According to DFT (r2SCAN), Sr2ScPd3As4 in P-4m2, No. 115 has a closest Pd–As contact distance of 2.52 Å, a closest Sc–As contact distance of 2.68 Å and a closest Sr–As contact distance of 3.34 Å.
At the DFT (r2SCAN) level, Ag2PdO2 in C2/m, No. 12 shows a closest Pd–O contact distance of 2.02 Å and a closest Ag–O contact distance of 2.28 Å.
At the DFT (r2SCAN) level, La2Ni3CuGa4 in P-4m2, No. 115 shows a closest Ni–Ga contact distance of 2.41 Å, a closest Cu–Ga contact distance of 2.44 Å and a closest La–Ni contact distance of 3.21 Å.
According to r2SCAN+U, MgMn3F8 in Pm-3m, No. 221 has a closest Mg–F contact distance of 2.17 Å and a closest Mn–F contact distance of 2.23 Å.
According to DFT (r2SCAN), Ca2Ag2Zn in P4/mbm, No. 127 has a nearest-neighbour spacing d(Ag–Ag) of 2.78 Å, a closest Ag–Zn contact distance of 2.93 Å and a closest Ca–Ag contact distance of 2.97 Å.
According to r2SCAN+rVV10, LiTlTmCl5 in C2/c, No. 15 has a closest Li–Cl contact distance of 2.34 Å, a closest Tm–Cl contact distance of 2.58 Å and a closest Tl–Cl contact distance of 3.13 Å.
At the r2SCAN+rVV10 level, Ba2Hf3Se8 in C2/m shows a closest Hf–Se contact distance of 2.61 Å and a closest Ba–Se contact distance of 3.19 Å.
At the DFT (r2SCAN) level, Ag2ZnZr2F14 in C2/m, No. 12 (remark: Its Ag is formally divalent, but has no moment here. Opposed spins weren't tried, and may lie lower and have a far wider gap, so this state and its values may be false) shows a closest Ag–F contact distance of 2.00 Å, a closest Zr–F contact distance of 2.00 Å and a closest Zn–F contact distance of 2.02 Å.
According to r2SCAN+rVV10, RbBaTaS4 in Pnma has a closest Ta–S contact distance of 2.25 Å, a closest Ba–S contact distance of 3.22 Å and a closest Rb–S contact distance of 3.29 Å.
According to DFT (r2SCAN), Ba5CaMg6 in Immm, No. 71 has a closest Ca–Mg contact distance of 3.50 Å and a closest Ba–Mg contact distance of 3.64 Å.
According to r2SCAN+rVV10, LZC (Li2ZrCl6) in P-31c, No. 163 has a closest Zr–Cl contact distance of 2.48 Å and a closest Li–Cl contact distance of 2.55 Å.
At the DFT (r2SCAN) level, ATO-type aluminum orthophosphate shows a closest P–O contact distance of 1.52 Å and a closest Al–O contact distance of 1.73 Å.